Simulation summary

[HSE06] ordered Mg0.75Cd0.25S (Pmn21, orthorhombic), temperature: 300: HSE06 κ_ph(300 K) along the crystallographic c axis from the Peierls–Boltzmann equation = 9.90 W m⁻¹ K⁻¹
[r2SCAN] Sr2Al2Si3(111) slab (C2/m, monoclinic): WF = 3.23 eV
[r²SCAN+rVV10] ordered Mg0.8Zn0.2Se (P21, monoclinic): shear modulus = 18 GPa, Young's modulus = 49 GPa
[Boltzmann equation in r²SCAN+rVV10] Cu2ZnSiTe2S2 (C2): off-diagonal share of the lattice thermal conductivity at 300 K from r2SCAN Boltzmann transport = 1.21 %, r2SCAN+rVV10 anisotropy ratio (max/min) of the lattice thermal conductivity at 300 K = 1.08, lattice thermal conductivity along the least conductive direction at 300 K (dispersion-corrected r2SCAN) = 5.88 W m⁻¹ K⁻¹, r2SCAN+vdW average phonon linewidth-to-frequency ratio at 300 K = 2.1 %, average κ_L at 300 K (BTE, r2SCAN) = 6.14 W m⁻¹ K⁻¹